crystal	system	functional	remark	one-third of the trace of the ¹⁷O hyperfine tensor [MHz]	principal ¹⁷O hyperfine coupling constant of smallest magnitude [MHz]	oxygen-17 principal hyperfine parameter A of intermediate magnitude [MHz]	¹⁷O hyperfine coupling A_zz (largest-magnitude principal value) [MHz]
glassy InGaZnO₄	O atom (neighbours Zn at 1.85 Å (which has 4 O), Zn at 1.98 Å (4 O), Zn at 2.00 Å (4 O), In at 2.26 Å (6 O); 2.45 Å from the defect) at interstitial H (charge 0; as H on metal; nearest metals Zn at 1.8 Å, Zn at 2.4 Å, Ga at 2.4 Å, In at 2.5 Å and In at 2.9 Å)	HSE06 on r2SCAN geometries	a learned potential made the glass; this form is never the stable one in HSE06	-24.1	-9.0	-9.1	-54.3